First-principles data

Compound; System; Functional; Remark; ⁷¹Ga C_Q [MHz]; Asymmetry parameter η of the electric field gradient tensor
amorphous InGaZnO4 of low density (5.24 g/cm³); "Ga atom (with a share of the trapped electrons; neighbours O at 1.86, 1.89 and 1.90 Å; nearest metal In at 2.64 Å; 4.2 Å from the defect) at interstitial H (charge -1; as a hydroxyl; nearest metals Zn at 2.5 Å, Ga at 2.5 Å, In at 2.6 Å, In at 2.7 Å and Zn at 3.0 Å)"; HSE06 on r2SCAN geometries; "such values missed their lab check; a learned potential made the glass; metals trap two of the electrons, and in HSE06 such forms are almost never as stable as charge +1; includes a lasting rearrangement of the glass"; 15.2; 0.71